Calculated properties

[optB86b-vdW] SnGeSi₂O₈ (Cmm2, no. 35), ε_biax = -3% in the (001) plane, all other strains zero: reciprocal of the direction-averaged inverse hole effective mass = 1.306 m₀
[LDA] PbZnS₂ (P6̄m2, no. 187): reciprocal of the direction-averaged inverse hole effective mass = 1.133 m₀
[GGA-PBEsol] K3TaNb2O9 (Cm), +1% biaxial strain in the (001) plane (remark: doubtful): reciprocal of the direction-averaged inverse hole effective mass = 1.494 m₀
[GLLB-SC] Ga₃AlPAs₃ (Amm2, no. 38), -1.6% strain applied along the [010] axis: reciprocal of the direction-averaged inverse hole effective mass = 0.172 m₀
[LDA] ZrSi₂O₆ (C222, no. 21), under biaxial strain of -1.5% in the (100) plane (remark: doubtful): reciprocal of the direction-averaged inverse hole effective mass = 2.401 m₀
[GGA-PBEsol] Zr₂HfTiO₈ (Immm, no. 71), under biaxial strain of +1.6% in the (001) plane: reciprocal of the direction-averaged inverse hole effective mass = 1.999 m₀, energy relative to the unstrained structure = 10.45 meV per atom, mean in-plane normal stress in the tension-positive convention = 8.766 GPa
[rev-vdW-DF2] H2SeO4 (P212121) (remark: doubtful): reciprocal of the direction-averaged inverse hole effective mass = 4.928 m₀
[GGA-PBEsol] HfGe₄SiN₈ (C2/m, no. 12), -1.5% strain applied along the [001] axis: reciprocal of the direction-averaged inverse hole effective mass = 0.467 m₀, energy relative to the unstrained structure = 3.141 meV per atom, uniaxial stress (tension positive) = -6.080 GPa
[GGA-PBEsol] LaLuAl₂O₆ (I4̄2m, no. 121): reciprocal of the direction-averaged inverse hole effective mass = 1.071 m₀
[r²SCAN] cubic BAs, +1.12% [110]/[001] shear strain: reciprocal of the direction-averaged inverse hole effective mass = 0.220 m₀, energy relative to the unstrained structure = 0.846 meV per atom, tangential stress = 1.763 GPa
[GGA-PBE] Sr₂BiAsO₆ (I4/m, no. 87), ε_biax = -4.5% in the (001) plane, all other strains zero (remark: doubtful): reciprocal of the direction-averaged inverse hole effective mass = 1.125 m₀
[GGA-PBE] Al₃AsSb₂ (I4̄m2, no. 119): reciprocal of the direction-averaged inverse hole effective mass = 0.185 m₀
[GGA-PBE] MgZnSn₂O₆ (R3, no. 146), constrained to the MgZnGe₂O₆ lattice: reciprocal of the direction-averaged inverse hole effective mass = 1.795 m₀
[LAK] Rb₂Pd₃Te₄ (Fddd, no. 70), constrained to the Rb₂Pd₃Se₄ lattice (remark: doubtful: the gap is so narrow that the bands may be inverted): reciprocal of the direction-averaged inverse hole effective mass = 0.527 m₀
[TPSS] ordered Hf₀.₅Zr₀.₅O₂ (R3̄m, no. 166): reciprocal of the direction-averaged inverse hole effective mass = 0.707 m₀
[PBE+D3] NaMgF₃ (Pnma, no. 62), +4.5% strain applied along the [100] axis (remark: doubtful): reciprocal of the direction-averaged inverse hole effective mass = 7.211 m₀
[revPBE+D3(BJ)] SrPbO₂ (Pma2, no. 28): reciprocal of the direction-averaged inverse hole effective mass = 0.274 m₀
[RPBE] AgCrO₂ (C2/m, no. 12), constrained to the NaCrO₂ lattice: reciprocal of the direction-averaged inverse hole effective mass = 1.976 m₀, maximum atom-resolved spin moment = 2.622 μ_B
[GGA-PBEsol] Sc₂GaAl₂N₅ (R3m, no. 160), constrained to the In₂GaAl₂N₅ lattice: reciprocal of the direction-averaged inverse hole effective mass = 0.708 m₀
[GGA-PBEsol] ordered Hf₀.₅Ti₀.₅O₂ (Pnc2, no. 30), under biaxial strain of -2.4% in the (001) plane (remark: doubtful): reciprocal of the direction-averaged inverse hole effective mass = 1.259 m₀
[GGA-PBE] rock-salt PbSe (Fm3̄m, no. 225), under biaxial strain of -0.8% in the (001) plane: reciprocal of the direction-averaged inverse hole effective mass = 0.123 m₀, energy relative to the unstrained structure = 1.615 meV per atom, mean in-plane normal stress in the tension-positive convention = -1.062 GPa; vs experimental value: unstrained PbSe (Fm-3m): hole mass = 0.34 m_e (300 K)
[r²SCAN+D3(BJ)] Sn3S2Se4 (P3m1), +1.5% uniaxial strain along [1-100], other dimensions held: reciprocal of the direction-averaged inverse hole effective mass = 0.653 m₀, energy relative to the unstrained structure = 1.947 meV per atom, uniaxial stress (tension positive) = 1.697 GPa
[GGA-PBE] Ta2O5 (Pmmn), +3% uniaxial strain along [001]: reciprocal of the direction-averaged inverse hole effective mass = 2.215 m₀
[GGA-PBE] HgCd7S6Se2 (Cm): reciprocal of the direction-averaged inverse hole effective mass = 0.231 m₀